Within DFT-PBEsol, Ge13C in I-4m2 is found to have a bulk modulus of 74 GPa.

Within PET-OMat-S (machine-learned potential), Ti2TaZrGe2 in P4mm is found to have a bulk modulus of 141 GPa.

Within optB88-vdW, ordered Hf0.5Zr0.5RuSb in P-4m2 is found to have a bulk modulus of 137 GPa.

La2BaS4 in Fd-3m was studied in MACE-MPA-0+D3(BJ) (machine-learned potential), where its bulk modulus equals 44 GPa.

Within PET-OMat-S (machine-learned potential), Pb2Si3 in C2/m is found to have a bulk modulus of 49 GPa.

VNi2Ag in P4/mmm was studied in hybrid DFT (HSE06), where its bulk modulus equals 164 GPa.

Within DFT (LDA), GaAl2Ag3Se6 in C2 is found to have a bulk modulus of 67 GPa.

BaCo2Sb2 in I4/mmm was studied in DFT-PBEsol, where its bulk modulus equals 65 GPa.

Within rVV10, ZrSe2Cl2 in P-1 is found to have a bulk modulus of 27 GPa.

Within HISS, SnPdMg5 in P4/mmm is found to have a bulk modulus of 54 GPa.

ordered Ta0.5Nb2.5Fe in I4/mmm was studied in PET-OMat-S (machine-learned potential), where its bulk modulus equals 187 GPa.

ZnCdMg4O6 in P2/m was studied in DFT-PBEsol, where its bulk modulus equals 157 GPa.

Within PET-OMat-S (machine-learned potential), InWZr2 in P4/mmm is found to have a bulk modulus of 115 GPa.

Within MACE-MPA-0 (machine-learned potential), AlCdPt2 in P4/mmm is found to have a bulk modulus of 142 GPa.

Within SevenNet-l3i5 (machine-learned potential), Al2NiMo in P4/mmm (remark: doubtful: it relaxed to a cell whose proportions differ from the given one's by over 8%) is found to have a bulk modulus of 159 GPa.

HfTaO4 in I41md was studied in hybrid DFT (HSE06), where its bulk modulus equals 251 GPa.

BiInTe2 in R-3m was studied in hybrid DFT (HSE06), where its bulk modulus equals 31 GPa.

ZnLiSeCl in R3m was studied in DFT-PBEsol, where its bulk modulus equals 39 GPa.

TiMo2Pt in F-43m was studied in DFT-PBEsol, where its bulk modulus equals 242 GPa.

chalcopyrite BeSiAs2 was studied in DFT-PBEsol, where its bulk modulus equals 82 GPa.

ordered In0.5Al0.5P0.5As0.5 in P222_1 was studied in PET-OMAD-S (machine-learned potential), where its bulk modulus equals 66 GPa.

Within hybrid DFT (HSE06), AlGa2AsSb2 in I-4m2 is found to have a bulk modulus of 68 GPa.

Ga6AlP3Bi4 in R3m was studied in PET-OMAD-S (machine-learned potential), where its bulk modulus equals 51 GPa.

Within Stillinger-Weber (force field), ordered Cd0.25Hg0.75S0.25Te0.75 in Amm2 is found to have a bulk modulus of 47 GPa.

CrPt5 in P4/mmm was studied in MACE-MPA-0 (machine-learned potential), where its bulk modulus equals 233 GPa.

Within DFT-PBEsol, BiNa2K in Fm-3m is found to have a bulk modulus of 18 GPa.

Within HSE12s, Ga2Ag2Sr in I4/mmm is found to have a bulk modulus of 54 GPa.

Within PET-OMat-S (machine-learned potential), SnInAg8Au2 in Cm is found to have a bulk modulus of 80 GPa.

Hg2Mg4Te3S3 in P1 was studied in PET-OMAD-S (machine-learned potential), where its bulk modulus equals 44 GPa.

Within PET-OMat-S (machine-learned potential), ordered AlP0.5As0.25Sb0.25 in R3m is found to have a bulk modulus of 66 GPa.

Within DFT-PBEsol, InGa2Sn in Fm-3m is found to have a bulk modulus of 52 GPa.

Within SevenNet-0 (machine-learned potential), InRhCuHf in F-43m is found to have a bulk modulus of 159 GPa.